v2-sregTM run on SrCaAg3(010) surface (Cmcm, No. 63), thickness t = 13.9 Å finished: density of states within about 0.2 eV of the Fermi energy = 0.550 states/eV per atom